[r2SCAN+rVV10] AuCu3Al2 (001) [#141], d_slab = 17.2 Å: density of states N(E) averaged over approximately EF ± 0.2 eV = 0.279 states/eV per atom
[revTPSS] Mg2InGa [#123], neutral In-on-Mg antisite defect, simulation box of 32 atoms: density of states N(E) averaged over approximately EF ± 0.4 eV = 0.373 states/eV per atom